Computed values

Cl2Ge (P2_12_12_1, #19) by HSE06 → calculated VBM–CBM gap 3.31 eV